DFT results

Task: estimate the r²SCAN result for palladium at the titanium position (Pd_Ti) in tetragonal perovskite lead titanium oxide.
Answer: distance between Pd and its nearest neighbor O in the 0 charge state 1.95 Å, Pd off-site displacement, q = 0 0.34 Å, distance between Pd and its nearest neighbor O in the -2 charge state 2.01 Å, Pd off-site displacement, q = -2 0.23 Å, distance between Pd and its nearest neighbor O in the -4 charge state 2.03 Å and Pd off-site displacement, q = -4 1.05 Å

Task: estimate the r²SCAN result for palladium at an interstitial site (Pd_i) in ferroelectric LN (R3c) (remark: this charge state isn't settled).
Answer: distance between Pd and its nearest neighbor O in the +6 charge state 1.94 Å